First-principles data

(010) TaWMo surface (Fmm2), thickness t = 9.2 Å | DFT-PBE | surface formation energy 2.83 J m⁻²
In3GaS4 (Cm) | HSE06@PBE | theoretical band gap 1.54 eV
(001) HfMoSi surface (Pnma), thickness t = 16.3 Å | DFT-PBEsol | D(E) averaged from about 0.2 eV below to about 0.2 eV above EF 0.519 states/eV per atom
copper monochloride (P4₂/ncm), 2D sheet, 4-layer slab | DFT-HSE06 | E_vac − E_VBM 6.80 eV
In3PAsSb (Imm2) | DFT-r2SCAN (remark: doubtful: it includes the strain energy of another functional's geometry) | E_form -0.30 eV per atom
CdHgZnS₃ (Cm) | DFT-PBE | harmonic mean of the directional hole effective masses 0.216 mₑ | Voigt–Reuss–Hill shear modulus 20.73 GPa | E_VRH 55.46 GPa | νH 0.338 | polycrystalline P-wave velocity 3.950 km s⁻¹
HgReO₃ (Pm-3m) | DFT-r2SCAN | V/N 12.0 Å^3/atom
Ta2Mo2SSe7 (P3m1), neutral Mo vacancy (site 2 of 2), 36-atom cell, from the pure elements | MACE-MPA-0 (machine-learned potential) (remark: doubtful: it includes the strain energy of another functional's geometry) | formation energy E_f 3.79 eV
ScAl₂In₃N₆ (Cm) | DFT-PBEsol (remark: doubtful) | harmonic mean of the directional hole effective masses 0.464 mₑ
ordered In₀.₅Ga₀.₅S (R3m), 2D sheet, 1L | r2SCAN+rVV10 (remark: doubtful) | EA 4.06 eV
WGeSi (I4mm) | DFT-PBE (remark: doubtful: it includes the strain energy of another functional's geometry) | E_form -0.02 eV per atom
(010) β-gold monoselenide surface, thickness t = 5.6 Å | DFT-PBEsol | surface formation energy 0.83 J m⁻²
perovskite potassium trifluoromagnesate (Pm-3m), neutral F vacancy (VF), vs. pure elements, 40 atoms/cell | DFT-PBEsol | formation energy E_f 6.78 eV
Al₅GaNP₂As₃ (Cm) | DFT-r2SCAN | mean nearest-neighbour distance of Ga 2.216 Å | mean nearest-neighbour distance of Al 2.165 Å
ordered MgGe₀.₅Si₀.₅N₂ (P2₁), Al substituting for Si (AlSi), substitution level 1/4 | DFT-HSE06 | theoretical width of the largest electronic gap close to EF 4.209 eV | theoretical HOMO-LUMO gap 0.000 eV | total spin moment per cell 0.998 Bohr magnetons | maximum atom-resolved spin moment 0.275 Bohr magnetons
C15 CaAl2 (Fd-3m), neutral Al vacancy, 24-atom cell, Al-rich | revTPSS (remark: doubtful: it includes the strain energy of another functional's geometry) | formation energy E_f 1.56 eV
(0001) trigonal tellurium surface, thickness t = 7.9 Å | DFT-PBE (remark: doubtful: it includes the strain energy of another functional's geometry) | surface formation energy 0.61 J m⁻²
TiMo (Cmmm), neutral Ti vacancy (VTi), Mo-rich limit, 32-atom supercell | DFT-r2SCAN (remark: doubtful: it includes the strain energy of another functional's geometry) | formation energy E_f 2.22 eV
(11-20) ordered Sn₂.₅Ge₀.₅C₂ surface (R3m), thickness t = 3.7 Å | DFT (LDA) | theoretical Eg^dir 0.791 eV
RuCo₃Si₄ (R3), neutral antisite Co on the Ru sublattice (CoRu), supercell of 32 atoms | DFT-PBEsol (remark: doubtful) | D(E) averaged from about 0.4 eV below to about 0.4 eV above EF 0.487 states/eV per atom | near-EF spin polarization -14.90 %
(10-10) NbMo₂ surface (P-3m1), thickness t = 7.7 Å | WC (remark: doubtful: it includes the strain energy of another functional's geometry) | surface formation energy 3.15 J m⁻²
(010) PdNi₃GeSi surface (P2₁/m), thickness t = 7.5 Å | DFT (LDA) | surface formation energy 2.28 J m⁻²
(010) LuSc₂N₃ surface (Immm), thickness t = 4.6 Å | DFT-PBE | mean nearest-neighbour distance 2.167 Å | film thickness measured between the outermost atomic centers 2.404 Å | minimum distance between any two atoms 2.136 Å
silicon(IV) oxide (P3₁21), neutral H interstitial defect (Hᵢ), supercell of 27 atoms | HSE06@PBE | theoretical width of the largest electronic gap close to EF 4.351 eV | theoretical HOMO-LUMO gap 2.183 eV | total spin moment per cell 1 Bohr magnetons | maximum atom-resolved spin moment 0.183 Bohr magnetons [experiment: undoped SiO2 (quartz, P3121): band gap 9.0 eV (approximate)]